Calculated properties

amorphous SiO₂ with 4.1 OH/nm², reaction [C2F3O2]* + MoCl5 → Cl* + [C2F3O2]MoCl4 at a full inhibitor layer of CF3COOH (bound by CF3COOH + OH* → C2O2F3* + H2O; 3.4 per nm²), less one molecule per cell,, at a gas pressure of 10 Pa, in a 1.45 nm² simulation cell by transition-state theory on rev-vdW-DF2//r2SCAN+rVV10 (remark: not checked against measurements; one patch of a glass that a learned potential made; the slab has a lower form; with estimated vibrations) -> log10 k_fwd (k_fwd in s⁻¹, adsorbed reactant) at 400 °C -1.6
Rb + Bi system (two neutral atoms in free space), most stable electronic state found, E = 0 for the dissociated atoms by scalar-relativistic ωB97M-V (remark: not checked against measurements) -> pair interaction energy at an interatomic distance of 0.35 Å 10440.3 eV, pair interaction energy at an interatomic distance of 0.4 Å 7211.2 eV, pair interaction energy at an interatomic distance of 0.45 Å 5071.3 eV, pair interaction energy at an interatomic distance of 0.5 Å 3628.3 eV, pair interaction energy at an interatomic distance of 0.6 Å 1996.9 eV, pair interaction energy at an interatomic distance of 0.7 Å 1182.1 eV
vapor-phase conversion of GaF₃ and SiH₃ into GaF₂ and SiH₃F by an abstraction mechanism by transition-state theory with Eckart tunneling on ωB97M-V//ωB97X-D3(BJ) (remark: overstated, as the saddle lies below the reactants) -> decadic logarithm of the fraction of reactive collisions in the infinite-pressure limit at 100 °C 0.0, decadic logarithm of the fraction of reactive collisions in the infinite-pressure limit at 200 °C -0.2, decadic logarithm of the fraction of reactive collisions in the infinite-pressure limit at 300 °C -0.6, decadic logarithm of the fraction of reactive collisions in the infinite-pressure limit at 400 °C -1.0
GaN (gallium nitride), substitutional selenium on the nitrogen site (Se_N), q = +1 by r2SCAN -> Se self-force constant along the softest principal axis 17.6 eV/Å², intermediate principal on-site spring constant k_mid of selenium 17.6 eV/Å², on-site force constant of Se along the stiffest direction 18.1 eV/Å²
Ni + Zn system (two neutral atoms in free space), most stable electronic state found, E = 0 for the dissociated atoms by scalar-relativistic ωB97M-V (remark: not checked against measurements) -> pair interaction energy at an interatomic distance of 1.2 Å 35.42 eV, pair interaction energy at an interatomic distance of 1.3 Å 22.15 eV, pair interaction energy at an interatomic distance of 1.4 Å 13.73 eV, pair interaction energy at an interatomic distance of 1.5 Å 8.485 eV, pair interaction energy at an interatomic distance of 1.6 Å 5.207 eV, pair interaction energy at an interatomic distance of 1.8 Å 1.719 eV
SiH₂F adsorbed on Si-terminated t-WSi₂(112) by rev-vdW-DF2 (remark: this method missed its lab check; some starts fell apart, so it may be short-lived) -> formation energy w.r.t. HF(g) + SiH₄(g) + H₂(g) -1.92 eV
Pt + Bi system (two neutral atoms in free space), head-on impact, CM-frame energies, lowest electronic state obtained by scalar-relativistic ωB97M-V (remark: not checked against measurements; lacks spin-orbit coupling, which matters here) -> distance of closest approach r0 at E = 1 eV 1.998 Å, distance of closest approach r0 at E = 3 eV 1.923 Å, distance of closest approach r0 at E = 10 eV 1.775 Å, distance of closest approach r0 at E = 30 eV 1.578 Å, distance of closest approach r0 at E = 100 eV 1.317 Å
gas-phase reaction Rh(hfac)(CO)2 → Rh(hfac)(CO) + CO, hfac: hexafluoroacetylacetonate by a collision-limit estimate on PBE0-D3(BJ) with Lindemann falloff (remark: not checked against measurements) -> log10 of the upper limit to the rate constant in s⁻¹ at 300 °C in 100 Pa of N₂ -2.2
Ge, nitrogen–fluorine defect pair (N_Ge–Fᵢ), ground-state structure at each charge state q by HSE06 -> relaxation volume ΔV_rel of the 0 charge state -7.7 Å^3, biaxial strain coefficient of the defect formation energy ((001) plane, tensile positive), lowest value over all orientations, charge state 0 36 meV/%, (dE_f/dε_∥)_max over orientations, (001) biaxial strain, tension positive, q = 0 65 meV/%, strain sensitivity of the defect formation energy under [110] uniaxial tensile stress, signed minimum over orientations (q = 0) -73 meV/%, highest slope of formation energy vs. tensile strain among defect orientations, uniaxial stress along [110], charge 0 108 meV/%
Si(001)-(2×1):H, reaction Si2H6(g) + H* → Si2H5* + H2(g) (exchange with a surface group; the molecule's Si atom gives one of its own H atoms to the leaving group, and takes the surface's) at a surface Ge atom next to Si, cell cross-section 2.36 nm² parallel to the surface by r2SCAN+rVV10 -> Si–Ge distance for the bond formed in the reaction, in the product 2.39 Å, Si–H distance for the bond formed in the reaction, in the product 1.49 Å
La-Ru compound La₅Ru₂ [#15], relaxed using the r2SCAN functional, b the shortest axis and a the longest by r2SCAN -> ρ0λ from the directionally averaged conductivity in the constant-mean-free-path approximation 29.4 ×10⁻¹⁶ Ω m²
reaction Si2H6* → 2 SiH3* on Si-terminated C54-TiSi2(111) precovered with 8.8 Br per nm², 1.36 nm² of surface per periodic cell by r2SCAN+rVV10//rev-vdW-DF2 (remark: not checked against measurements; the surface itself rearranges; an adsorbed state may be short-lived; the layer has a lower arrangement that the search missed; may include a further rebuilding of the surface; the layer is metastable) -> ΔE_rxn (species adsorbed separately) 1.29 eV
bare Co(0001), ordered monolayer of the thiol C12H23F3S (R-SH → RS* + ½ H2, R = 12,12,12-trifluorododecyl), 4.76 molecules per nm², 1 per cell by rev-vdW-DF2 (remark: this kind of calculation missed its lab check; such tilts were far too large) -> angle between the chain axis and the surface normal 34 deg
CF/a-HfO₂ with 6.7 surface OH groups per nm², not dissociated, surface concentration 0.84E14 cm-2 by r2SCAN+rVV10 (remark: not checked against measurements; one small patch, and a learned potential made the glass; at best metastable, as a reacted form is lower in r2SCAN+rVV10; a bond of the surface opens) -> adsorption energy (negative if bound) -2.64 eV
He + Y system (two neutral atoms in free space), lowest electronic state found, positive when Y carries the partial positive charge by scalar-relativistic r2SCAN -> dipole moment μ at an interatomic distance of 2.2 Å -1.35 D, dipole moment μ at an interatomic distance of 2.4 Å -1.28 D, dipole moment μ at an interatomic distance of 2.6 Å -1.13 D, dipole moment μ at an interatomic distance of 2.8 Å -0.95 D, dipole moment μ at an interatomic distance of 3 Å -0.76 D, dipole moment μ at an interatomic distance of 3.25 Å -0.56 D
amorphous indium gallium zinc oxide with an atomic ratio of In:Ga:Zn = 2:2:1, Zn atom (neighbours O at 1.89, 1.95, 1.98 and 2.22 Å; nearest metal In at 3.14 Å), defect-free, melt-quenched sample 2 by r2SCAN ΔSCF (remark: not checked against measurements; a learned potential made the glass) -> Zn 2p core-level shift (CLS) from the mean Zn binding energy in the pristine film -0.18 eV
gas-phase reaction cyclo[CH2CH2CH2CH2CH2CH2CH2CH2] → cyclo[CH2CH2CH2CH2CH2CH2CHCH] + H2 by ωB97M(2)//PBE0-D3(BJ) (remark: not checked against measurements) -> molar reaction enthalpy at 298 K 122.3 kJ/mol
gas-phase ligand exchange Pt(CH3)2(cod) + BH3 → PtH(CH3)(cod) + BH2CH3, cod: 1,5-cyclooctadiene by PBE0-D3(BJ)//ωB97X-D3(BJ) (remark: not checked against measurements) -> Δ‡H at 298 K (singlet PES, referenced to separated reactants) -22.3 kJ/mol
non-crystalline Ga₂O₃, O atom (neighbours Ga at 1.87 Å (which has 4 O), Ga at 1.91 Å (4 O), Ga at 1.94 Å (4 O); 2.06 Å from the defect) at an O vacancy (charge +2; the missing O was bonded to 3 Ga; nearest metals Ga at 1.9 Å, Ga at 2.0 Å, Ga at 2.1 Å, Ga at 2.7 Å and Ga at 2.9 Å), smeared by 1 eV, energy axis anchored to the peak position measured for ZnO by LAK with a full core hole on r2SCAN geometries (remark: such values missed their lab check; a learned potential made the glass) -> O K-edge onset energy (σ = 0.25 Mb) 532.73 eV, centroid energy of the O K-edge absorption spectrum between 528 and 548 eV 538.60 eV, energy position of peak 1 of 2 in the O K-edge X-ray absorption near-edge structure 534.0 eV, hν at the 2nd of 2 O K-edge absorption maxima 537.2 eV
amorphous indium gallium zinc oxide with an atomic ratio of In:Ga:Zn = 3:1:1, O atom (neighbours Ga at 1.80 Å (which has 4 O), In at 2.06 Å (4 O), Zn at 2.06 Å (5 O); 3.22 Å from the defect) at an O vacancy (charge 0; the missing O was bonded to 3 In and 1 Ga; nearest metals Ga at 1.6 Å, In at 1.8 Å, In at 2.4 Å, In at 2.7 Å and In at 3.4 Å) by r2SCAN (remark: not checked against measurements; a learned potential made the glass; with the core hole its sign may differ) -> initial-state O 1s core-level binding energy shift relative to the O average in the defect-free film -0.20 eV, initial-state O 1s core-level shift (CLS) from the same atom's binding energy in the pristine structure -0.42 eV
SiGe (F-43m) with Tl on 6.25% of the Si sites (1.5×10²¹ cm⁻³), ordered alloy, periodic array of neutral dopants, at the undoped r2SCAN lattice, no spin-orbit coupling by LAK on r2SCAN geometries (remark: not checked against measurements; the mass is rough, as the band is strongly mixed) -> ratio of doped to pristine band group velocity at the Fermi level, with supercell folding corrected for 0.96
oxygen vacancy (V_O) in amorphous indium zinc oxide with In:Zn = 1:5, mean over samples by HISS + transition-state theory with r2SCAN prefactors (remark: a learned potential made the glass; not checked against measurements) -> diffusion activation energy of the defect (charge state +2, 100–400 °C) 1.49 eV
gaseous Pb(OH)3, name: trihydroxolead by CCSD(T)//ωB97X-D3(BJ) (remark: not checked against measurements) -> vertical IE 9.35 eV, adiabatic IE 8.61 eV, vertical electron affinity (VEA) 3.11 eV, adiabatic electron affinity (AEA) 3.77 eV, anion vertical electron detachment energy (VEDE) 4.21 eV
Cp adsorbed on Al/Ni-terminated NiAl(110) precovered with 2.4 Ni(Cp) per nm², 1.64 nm² of surface per periodic cell by rev-vdW-DF2 -> shortest interfacial C–Ni bond, adsorbate C to surface Ni 2.09 Å, shortest interfacial C–Al bond, adsorbate C to surface Al 2.16 Å, longest C-C bond length in the adsorbate 1.48 Å
substitutional defect Nb_Mo in an unsupported 2H-MoS₂ sheet one monolayer thick by r2SCAN+rVV10 -> stable charge state at midgap Fermi level -1 e
benzene adsorbed on 4H-SiC(0001), with one OH on each top Si atom, not dissociated, surface concentration 1.02E14 cm-2 by r2SCAN+rVV10 (remark: an idealized termination) -> q_ads (Bader, net) 0.04 e, shift in the local vacuum level above the surface upon adsorption -0.09 eV
Cl + K system (two neutral atoms in free space), energies in the center-of-mass system, classical scattering by the repulsive branch of the lowest state identified by scalar-relativistic PBE0 (remark: not checked against measurements) -> diffusion cross section at 100 eV 3.53 Å², diffusion cross section at 300 eV 2.01 Å², diffusion cross section at 1000 eV 0.883 Å², diffusion cross section at 3000 eV 0.381 Å²
hexagonal La₂O₃, interstitial hydrogen atom (Hᵢ), charge +1, Cs symmetry, atom: the defect's H, with 1 O and 3 La as neighbours by r2SCAN (remark: the structure may be metastable in r2SCAN) -> d(H···O) to the closest acceptor that O–H points towards 2 Å, oxygen–oxygen distance from the donor to the closest acceptor that its O–H bond points towards 2.95 Å, O–H···O bond angle for the closest acceptor that O–H points towards 164 deg
pristine Ru(0001), surface Ru atom (bonded to 9 Ru, and to N of the adsorbate; 0.1 Å above the adsorbate-free surface's top heavy atom) beside reacted SiH2(NHtBu)2 (split into C8H21N2Si (on Ru) and H (on Ru)), surface concentration Γ = 0.63 nm⁻² by r2SCAN ΔSCF on r2SCAN+rVV10 geometries (remark: its lab check passed, but had no case like this; other products may be lower) -> Ru 3d5/2 core-level binding energy (CLBE, Fermi-level reference, aligned to one measured peak) 279.81 eV, Ru 3d5/2 binding energy shift relative to the substrate peak -0.19 eV, ΔBE_initial(Ru 3d5/2) vs. substrate peak -0.14 eV, final-state term of ΔEB(Ru 3d5/2) relative to the substrate peak -0.05 eV
the gas-phase reaction [YBr3]2 → 2 YBr3 by a collision-limit estimate on PBE0-D3(BJ) (remark: not checked against measurements) -> common logarithm of an upper bound on the high-pressure-limit rate constant in s⁻¹ at 200 °C -3.4, common logarithm of an upper bound on the high-pressure-limit rate constant in s⁻¹ at 300 °C 0.5, common logarithm of an upper bound on the high-pressure-limit rate constant in s⁻¹ at 400 °C 3.3
NH₂/NH-terminated β-Si₃N₄(0001) (6.0 NH₂ nm⁻², 6.0 NH nm⁻²), reaction N-HfCl(NH2)2* + NH3 → N-Hf(NH2)3* + HCl (co-reactant's ligand exchange; following N-H* + HfCl4 → N-HfCl3* + HCl and then N-HfCl3* + NH3 → N-HfCl2(NH2)* + HCl and then N-HfCl2(NH2)* + NH3 → N-HfCl(NH2)2* + HCl; the grafted Hf is bonded to one N and three NH2 of the surface), cell cross-section 1.50 nm² parallel to the surface by transition-state theory on ωB97M-V//r2SCAN+rVV10 (remark: r2SCAN+rVV10 missed its lab check on barriers; the products lie above the transition state) -> log10 of the surface reaction rate constant in s⁻¹, starting from the adsorbed state, at 300 °C 4.5, log10 of the surface reaction rate constant in s⁻¹, starting from the adsorbed state, at 400 °C 5.6
TiN (titanium nitride) [#225], substitutional tungsten on the titanium site (W_Ti), element-rich limits at μi = μi(pure element) or where a vacancy formation energy reaches zero, other compounds neglected by PBEsol on r2SCAN geometries (remark: not checked against measurements) -> solution energy of W under Ti-rich conditions, relative to bulk W 2.32 eV, solution energy of W under N-rich conditions, relative to bulk W -0.22 eV